the Ba-Ag-Au compound BaAgAu4 (space group F-43m) was studied in r2SCAN meta-GGA, where its reflectance trough wavelength equals 490 nm and its reflectance at the local minimum of the reflection spectrum equals 45 %.
Within r2SCAN+U, the barium tin vanadium oxide Ba3Sn2VO9 (space group C2/m) is found to have a DOS effective mass md* of the conduction band of 8.4 m_e, a NC (300 K) of 6.1e+20 cm^-3, a splitting between the lowest CB and the next like-spin CB of 0.00 eV, a hole effective mass mh* of 8.7 m_e, a hole DOS mass mdh of 6.3 m_e and a NV (300 K) of 4e+20 cm^-3.